Cr1 Fe1 H1 K1 O9 V2 (P2_1/m, No. 11) / r2SCAN (remark: the magnetic order is undecided) / maximum local moment m_max 3.87 μ_B / μ0M 0.12 T / energy gain of the FM state over the most stable alternative spin configuration -24 meV per magnetic atom